Calculated properties

Within PBE+D3(BJ), the hafnium zirconium tin sulfide HfZrSnS6 in P3m1, No. 156 ((0001) biaxial strain, ε = +1%) is found to have a V/N of 22.3 Å^3/atom.